Calculated properties

- macedonite (lead(II) titanate), substitutional lithium impurity at the lead site: r2SCAN with HSE06 band edges + a hydrogenic model with r2SCAN's band mass (remark: the host's gap is unsure; this method missed its lab check) acceptor ionization energy (0/-) 0.01 eV, (0/-) acceptor level below the conduction band 3.05 eV
- HfZrO4 in Pc, N on O's site next to Sr on Hf's site, an ordered alloy, in its lowest form at each charge: r2SCAN (remark: not checked against measurements) (2+/+) double donor level above the valence band 0.82 eV, ∂(ε(+2/+1) − E_VBM)/∂P -18 meV/GPa, pressure dependence of the (+2/+1) level depth below E_C, d(E_C − E_T)/dP 31 meV/GPa